DFT results

Within r²SCAN, a two-dimensional structure of Np1 O5 S1 is found to have a net magnetic moment of 0.14 μB per atom.

Within rVV10, tetragonal Cr1 Pt6 Sn1 (space group P4/mmm, #123) (at the lattice parameters of CrRh$_6$Sn) is found to have a net magnetic moment of 0.36 μB per atom.

MnIrNiAl (space group Pmmm) was studied in WC, where its net magnetic moment equals 1.08 μB per atom.

Within GGA-PBEsol, tetragonal Cu2 Hf1 Mn1 S4 (space group I-42m, #121) (+1% (010) biaxial strain) is found to have a net magnetic moment of 0.00 μB per atom.